First-principles data

Task: estimate the r²SCAN+D3(BJ) result for rhombohedral ZrBrCl (No. 160).
Answer: me* 0.70 m_e

Task: estimate the r2SCAN result for tetragonal Sc₄Li₃AgSe₈ (No. 82).
Answer: me* 0.77 m_e

Task: estimate the PBEsol result for monoclinic ZnCdGe₂N₄ (No. 7).
Answer: me* 0.16 m_e

Task: estimate the PBEsol result for rhombohedral Sc₂AsPO₆ (No. 160) (remark: doubtful).
Answer: me* 2.36 m_e

Q: What does MS0 give for monoclinic CuAlSeS (No. 9)?
A: The me* is 0.19 m_e.

Q: What does LDA give for a sheet of SnGeSe2 (P21/c) (1 layer)?
A: The me* is 0.23 m_e.

Task: estimate the mBEEF result for BiGaO3 (P21/c).
Answer: me* 1.09 m_e

Task: estimate the N12-SX result for MgSb2F8 (C2/m) (remark: doubtful).
Answer: me* 1.92 m_e

Q: What does HISS give for hexagonal tungsten ditelluride (No. 187) (remark: doubtful)?
A: The me* is 0.40 m_e.

Task: estimate the r²SCAN+SOC result for Ca6SnSiNF (F-43m).
Answer: me* 0.08 m_e

Q: What does r2SCAN give for monoclinic SrMg₅Se₆ (No. 12)?
A: The me* is 0.39 m_e.

Q: What does r2SCAN give for monoclinic FeSeS (No. 14)?
A: The me* is 1.66 m_e.

Q: What does r²SCAN+D4 give for hexagonal CsRbLa₂O₄ (No. 187)?
A: The me* is 0.64 m_e.

Q: What does HSE06+D3 give for a 2D form of hexagonal nickel dioxide (No. 186) (2L)?
A: The me* is 0.78 m_e.

Task: estimate the LDA result for rhombohedral ScAlCl₆ (No. 146).
Answer: me* 1.94 m_e

Task: estimate the r2SCAN result for a sheet of NaCN4H3O (Pmma) (1 layer).
Answer: me* 1.11 m_e

Task: estimate the rVV10 result for trigonal YSiTe₃ (No. 162).
Answer: me* 0.42 m_e

Task: estimate the optPBE-vdW result for Sn4Se3SC4N4F4 (Pm).
Answer: me* 0.85 m_e

Task: estimate the MVS result for monoclinic In₃GaTe₂Se₂ (No. 6).
Answer: me* 0.27 m_e

Task: estimate the HSE06 result for monoclinic CdZnHg₂Se₃Te (No. 8).
Answer: me* 0.06 m_e

Task: estimate the rVV10 result for a 2D form of rhombohedral hafnium disulfide (No. 166) (1 ML).
Answer: me* 0.44 m_e

Task: estimate the HLE16 result for trigonal TeP₂O₆Cl₂ (No. 147).
Answer: me* 2.96 m_e

Q: What does r2SCAN give for TiMn2O6 (P-31m) (remark: not the ground state)?
A: The me* is 0.90 m_e.

Task: estimate the r²SCAN-L result for triclinic NaPSe₃ (No. 2).
Answer: me* 0.72 m_e

Task: estimate the r2SCAN result for tetragonal HfSnO₄ (No. 141).
Answer: me* 0.38 m_e

Task: estimate the PBEsol result for hafnon (hafnium silicate) (remark: doubtful).
Answer: me* 3.10 m_e

Task: estimate the TASK result for TaS2H (R3m) (remark: doubtful).
Answer: me* 0.69 m_e

Q: What does GLLB-SC give for monoclinic Hf₂S₃Se (No. 6)?
A: The me* is 0.60 m_e.

Task: estimate the HSEsol result for monoclinic Na₃HClF (No. 12).
Answer: me* 0.50 m_e

Q: What does TPSS give for rhombohedral FrKI₂ (No. 166)?
A: The me* is 0.34 m_e.

Q: What does MS1 give for orthorhombic SrAuP (No. 36) (remark: doubtful: the gap is so narrow that the bands may be inverted)?
A: The me* is 0.30 m_e.

Q: What does PBEsol give for monoclinic Rb₃LuF₆ (No. 12)?
A: The me* is 0.52 m_e.